With DFT (r2SCAN), we obtain for GaAu<sub>2</sub>Li (space group Fm-3m) a Fermi velocity (RMS average) of 12.97 10⁵ m/s. With DFT (r2SCAN), we obtain for Cu<sub>2</sub>P<sub>2</sub>SeS (space group P2<sub>1</sub>/m) a magnetic moment per atom of 0.00 Bohr magnetons per atom. With r2SCAN+rVV10, we obtain for Ag<sub>2</sub>BaNa<sub>2</sub>Se<sub>3</sub> (space group P-4m2) a calculated density of 5.38 g/cm^3, a formation energy with respect to competing phases of 91 meV/atom and an atomisation energy per atom of 3.42 eV per atom. With DFT (r2SCAN), we obtain for Al<sub>3</sub>Au<sub>3</sub>OsFe (space group P4mm) a calculated density of 12.88 g/cm^3, an atomisation energy per atom of 4.52 eV per atom and an electronic DOS g(E<sub>F</sub>) of 0.362 per eV per atom.